crystal  symmetry  functional  arithmetic mean of the Voigt and Reuss shear moduli [GPa]  polycrystalline Young's modulus (Hill) [GPa]  Poisson's ratio (Hill)  polycrystalline longitudinal sound velocity [km s⁻¹]  S-wave velocity of the polycrystalline material [km s⁻¹]
NaHF2 (sodium hydrogen fluoride)  R-3m  LDA  9.84  27.46  0.395  4.929  2.051